Calculated properties

Q: What does PET-OMAD-S (machine-learned potential) give for HfNiGe (space group Pnma, orthorhombic)?
A: The bulk modulus B is 159 GPa.

Task: estimate the DFT (r2SCAN) result for PdGa2 (space group Fm-3m).
Answer: calculated density 7.874 g cm⁻³, average nearest-neighbour interatomic distance 2.563 Å, lattice constant a 5.919 Å and ⟨d_NN⟩ (Ga site, 4-fold coordination) 2.563 Å

Q: What does PET-MAD-S 1.6+D3(BJ) (machine-learned potential) give for Ga4P3Sb (space group Amm2, orthorhombic)?
A: The lowest zone-center optical phonon frequency (negative if imaginary) is 52.17 cm^-1, the isotropic average of the lattice thermal conductivity tensor at 300 K is 27.25 W/m·K and the isotopically pure lattice thermal conductivity κ_pure at 300 K, averaged over x, y and z is 28.24 W/m·K.

Q: What does DFT-PBEsol give for KHS (space group P1)?
A: The frequency of the highest optical mode at Γ in the computed cell is 3986 cm^-1.